Formula & Space group & Method & Result \\
\hline
triclinic C18H10F4 & P-1, #2 & HSE06 & theoretical minimum direct band gap 3.94 eV; theoretical E_gap with SO coupling 3.35 eV \\
monoclinic NaFeTiS3 & P21/m, #11 & r2SCAN & theoretical minimum direct band gap 0.15 eV \\